{"formula": "dimerized Si(100) (2×1) with a monolayer of H, one on each dimer atom", "case": "surface Si atom (bonded to H and 2 Si, and to O of the adsorbate; 0.1 Å above the adsorbate-free surface's top heavy atom; one of 2 alike) beside reacted H2O2 (split into O (on Si) and H2O (with no bond to the surface)), coverage 0.85 × 10¹⁴ cm⁻²", "xc": "PBEsol ΔSCF on r²SCAN+rVV10 geometries", "remark": "other products may be lower", "core-level Si 2p3/2 binding energy (from the vacuum level of the adsorbate-free surface, calibrated to one measured line) [eV]": 105.09, "core-level Si 2p3/2 binding-energy shift (relative to the substrate's own line) [eV]": 1.10}
{"formula": "dried amorphous SiO2, with strained, exposed Si and 1.4 free OH per nm²", "case": "surface Si atom (bonded to 4 O, and to S of the adsorbate; 1.5 Å below the adsorbate-free surface's top heavy atom) beside intact adsorbed BuSH, coverage 0.69 per nm²", "xc": "r²SCAN ΔSCF on r²SCAN+rVV10 geometries", "remark": "its lab check passed, but had no case like this; one small patch, and a learned potential made the glass; the surface is metastable, as it has a lower form", "core-level Si 2p3/2 binding energy (from the vacuum level of the adsorbate-free surface, calibrated to one measured line) [eV]": 109.23, "core-level Si 2p3/2 binding-energy shift (relative to the substrate's own line) [eV]": 0.42, "initial-state part of the Si 2p3/2 shift (relative to the substrate's own line) [eV]": 0.87, "final-state (screening) part of the Si 2p3/2 shift (relative to the substrate's own line) [eV]": -0.45}